Simulation summary

HSE06 ΔSCF on r²SCAN+rVV10 geometries run on clean (0001) face of Al₂O₃ in the alpha phase, surface Al atom (bonded to 3 O, and to I of the adsorbate; 0.8 Å above the adsorbate-free surface's top heavy atom; one of 3 alike) beside reacted SiI4 (split into I3Si (on Al and O) and I (on Al)), coverage = 0.73/nm2 (remark: its lab check passed, but had no case like this; other products may be lower) finished: XPS chemical shift of Al 2p3/2 from the substrate component = 0.21 eV